We ran HSE06 on r²SCAN geometries on an O atom (bonded to 1 In and 2 Zn; 4.00 Å from the defect) at an O vacancy (charge 0; the missing O was bonded to 3 In; nearest metals In at 1.9 Å, In at 2.0 Å, In at 3.0 Å, Zn at 3.3 Å and In at 3.6 Å) in amorphous InGaZnO4 of low density (4.75 g/cm³) (remark: such values missed their lab check; a learned potential made the glass; the sign means little, as η is near 1) and found that its C_Q (e²qQ/h) of ¹⁷O is -4.09 MHz.
When the gas-phase dissociative ionization e⁻ + Ge(CH2Ph)Cl3 → GeCl3⁺ + CH2Ph + 2 e⁻ is calculated with PBE0-D3(BJ)//ωB97X-D3(BJ) (remark: not checked against measurements), the minimum energy thermochemically required for the reaction at 0 K is 11.26 eV.
We ran RPBE-D3//r²SCAN+rVV10 on atomic H adsorbed on diamond(100)-(2×1), with one H on each dimer atom (coverage of 0.99 nm⁻²) (remark: not checked against measurements) and found that its E_slab+ads − E_slab − E_ads,free is -0.05 eV and its adsorption energy per half H2 molecule consumed, free H2 as reference is 2.24 eV.
We ran CCSD(T)//PBE0-D3(BJ) on the gas-phase reaction InCl(OiPr)2 → InCl(OiPr) + OiPr (remark: not checked against measurements) and found that its bond dissociation energy at 298 K (as an enthalpy) is 306.6 kJ/mol.
We ran DFT (r2SCAN) on c-Si (Fd-3m) at a substitutional B doping level of 9.2×10²⁰ cm⁻³ (atomic fraction 1.85%) (neutral dopants arranged periodically, fixed undoped r2SCAN cell, without spin-orbit interaction) (remark: not checked against measurements) and found that its root-mean-square matrix element for hole scattering by dopants, multiplied by the cell volume, at wavevector transfer 0.67 Å⁻¹ and 0.38 eV from the band edge is 12 eV Å³.
We ran r²SCAN+rVV10 on anatase TiO2 with 1 In for Ti and 1 interstitial H in 8 formula units (lowest arrangement found, stress-free, space group Cm, the ideal anatase cell's axes a ≤ b) (remark: not checked against measurements) and found that its a is 3.778 Å, its lattice constant b is 3.836 Å, its unit-cell dimension c is 9.764 Å, its formula unit volume Vfu is 35.38 Å3 and its largest departure of a unit-cell angle from 90° is 0.1 degrees.
We ran ωB97X-D3(BJ) on gaseous AlH3(py)⁺ (doublet, cation of: trihydrido(pyridine)aluminium) and found that its highest net Hirshfeld spin carried by any one H atom bonded only to the central Al is 0.33 and its Hirshfeld spin population on the pyridine ligand is 0.02.
When wz-Zn0.67Mg0.33O with Ti and compensating vacancies on 2.08% and 2.08% of the cation lattice sites, respectively (unstressed, disorder represented by a single Zn30Mg16TiO48 quasirandom cell) is calculated with r²SCAN+rVV10, the cell volume divided by the number of cation sites is 23.50 Å3, the lattice constant ratio (c/a) is 1.581 and the average internal cell parameter u, in units of c is 0.3897.
When *RhH(PF3)4 + *H → *Rh(PF3)4 + *H2 on the mixed Al/Rh-terminated RhAl(110) surface is calculated with optB88-vdW//rev-vdW-DF2 (remark: the same calculation in rev-vdW-DF2 missed its lab check; the barrier may be too low, as DFT didn't follow the whole path), the reaction barrier referenced to the separately adsorbed reactants is 0.67 eV.
We ran HSE06 on r²SCAN geometries on an In atom (bonded to 5 O; 2.92 Å from the defect) at interstitial H (charge -1; as a hydroxyl; nearest metals In at 2.7 Å, In at 2.8 Å, In at 2.9 Å, In at 3.0 Å and Zn at 3.1 Å) in amorphous In-Ga-Zn-O (In:Ga:Zn = 3:1:1) (remark: such values missed their lab check, which had only other elements; a learned potential made the glass; metals trap two of the electrons, and in HSE06 such forms are almost never as stable as charge +1; includes a lasting rearrangement of the glass; the sign means little, as η is near 1) and found that its ¹¹⁵In C_Q is 202 MHz.
When an isolated pair of neutral Na and Rb atoms (lowest electronic state found) is calculated with scalar-relativistic r²SCAN, the energy separation of the two lowest-lying electronic configurations found at an internuclear distance of 0.2 Å is 0.16 eV, the energy separation of the two lowest-lying electronic configurations found at an internuclear distance of 0.25 Å is 0.40 eV, the energy separation of the two lowest-lying electronic configurations found at an internuclear distance of 0.3 Å is 0.85 eV, the energy separation of the two lowest-lying electronic configurations found at an internuclear distance of 0.35 Å is 0.80 eV, the energy separation of the two lowest-lying electronic configurations found at an internuclear distance of 0.4 Å is 0.78 eV and the energy separation of the two lowest-lying electronic configurations found at an internuclear distance of 0.45 Å is 0.78 eV.
We ran ωB97M-V/C-PCM//B3LYP-D4 on the aqueous cleavage of the Si-O bond of Si(OSi(OH)3)(OH)2-OSi(OH)3 (a cluster model of SiO2) by acid hydrolysis with H3O⁺ (with 3 extra explicit water molecules and 1 M etchant, via an associative route) (remark: this method missed its lab check; probably too high, as the hydronium must stay beside the bond) and found that its ΔG‡(25 °C, largest rise from reactants or any earlier minimum) is 77.9 kJ/mol and its per-bond log10 TST rate (rate in s⁻¹) for 1 M etchant at T = 25 °C is -0.9.
When the reaction O-H* + Ta(NtBu)(NMe2)3 → O-Ta(NtBu)(NMe2)2* + HNMe2 (Ta(NtBu)(NMe2)3 = (tert-butylimido)tris(dimethylamido)tantalum) at a full inhibitor layer of (dimethylamino)trimethylsilane (bound by SiMe3(NMe2) + H* → SiC3H9* + C2H7N; 0.7 per nm²) on SiOCH, modeled as methylated amorphous SiO2 with 2.8 Si-CH3 and 1.4 OH per nm² (1.45 nm² surface unit cell, gas-phase pressure of 10 Pa) is calculated with transition-state theory on ωB97M-V//r²SCAN+rVV10 (remark: not checked against measurements; one patch of a glass that a learned potential made; the slab may have a lower form; with estimated vibrations), the Arrhenius activation energy Ea with the adsorbed state as initial state, T = 250 °C is 0.65 eV, the log10 k_fwd (k_fwd in s⁻¹, adsorbed reactant) at 250 °C is 6.3, the lg(k_rev/s⁻¹), T = 250 °C is 3.9 and the log10 γ (γ = reaction probability per collision) at 250 °C is -4.2.
When tellurium-doped HfO2 in the polar Pca2_1 phase, Te on 3.12% of cation sites (0 GPa, one Hf31TeO64 quasirandom supercell, lowest of the unconstrained ferroelectric switching paths found, 32 formula units) is calculated with HSE06 on r²SCAN+rVV10 geometries, the theoretical E_gap (at the transition state) is 4.88 eV.
When Co on the Ti site in tausonite (strontium titanium trioxide) is calculated with DD-RSH-CAM (remark: a further charge may be stable; this method missed its lab check), the lowest stable charge state is -3 e.
We ran optB88-vdW//r²SCAN+rVV10 on the reaction C2H5O* → C2H5* + O* at a full inhibitor layer of ethanol (bound by EtOH → C2H5O* + ½ H2; 4.7 per nm²) on bare Cu(111) surface (1.48 nm² supercell) (remark: r2SCAN+rVV10 missed its lab check on layers' densities and losses; the products may lie far above their lowest places) and found that its ΔEr (products adsorbed on the surface) is 1.04 eV.
We ran PBEsol on HSE06 geometries on a N antisite on the Al site in wurtzite aluminium nitride (charge -3, spin 1/2, about C1 symmetry, nucleus: N with 4 Al at 1.80 to 2.10 Å, 2.83 Å from the atom with the most spin) and found that its isotropic ¹⁴N hfcc is 4.28 MHz, its b(¹⁴N) in A∥ = a + 2b is 1.31 MHz, its ¹⁴N quadrupole coupling constant e²qQ/h is -0.48 MHz and its net spin within the atom's Voronoi cell is 0.025 electrons.
We ran r²SCAN-D4//PBE0-D3(BJ) on the gas-phase reaction As(NMe2)3 + HF → AsF(NMe2)2 + HNMe2 (remark: not checked against measurements) and found that its 298 K reaction enthalpy is -58.0 kJ/mol.
We ran ωB97M-V//ωB97X-D3(BJ) on the gas-phase dissociation BH3(OH2)⁺ → BH3 + H2O⁺ (remark: not checked against measurements) and found that its 0 K dissociation energy is 3.50 eV.
When Al2O3 in R-3c (corundum-type structure, in tension along [10-1-1], other stresses relaxed) is calculated with DFT (PBEsol), the σ_true (tension, ε = 1%) is 3.43 GPa, the σ_true (tension, ε = 2.5%) is 8.08 GPa, the σ_true (tension, ε = 5%) is 14.3 GPa, the σ_true (tension, ε = 7.5%) is 18.4 GPa, the σ_true (tension, ε = 8.8%) is 19.5 GPa and the σ_true (tension, ε = 10%) is 20.0 GPa.
When the gas-phase dissociative ionization e⁻ + SiH2(tBu) → SiH2 + tBu⁺ + 2 e⁻ is calculated with r²SCAN-D4//ωB97X-D3(BJ) (remark: not checked against measurements), the minimum energy thermochemically required for the reaction at 0 K is 9.20 eV.
We ran DFT (PBEsol) on tetragonal (P42/nmc) ZrO2 co-doped with Gd on 12.5% and Ge on 6.25% of the cation sites, with compensating vacancies on 3.12% of the O sites (unstressed, disorder represented by a single Zr26Gd4Ge2O62 quasirandom cell) (remark: not checked against measurements; the tetragonal cell is distorted, and is tetragonal only on average; 4f levels left out) and found that its theoretical E_gap (counting any defect levels) is 3.81 eV.
We ran rev-vdW-DF2 on the fragmentation of adsorbed SiH3SiH2 into SiH3 and SiH2 adspecies on Si-terminated TiSi2(111), Strukturbericht C54 (remark: this method missed its lab check) and found that its activation barrier relative to the adsorbed reactant is 0.21 eV.
We ran PBEsol on r²SCAN geometries on an extra Cu atom in OSG (SiCOH) with a methyl group on every Si (total cell charge 0, mean over cells of the lowest-energy site) (remark: not checked against measurements; the glass is a bond-switching model) and found that its solution energy relative to bulk Cu is 3.51 eV and its solution energy relative to a free copper atom is -0.57 eV.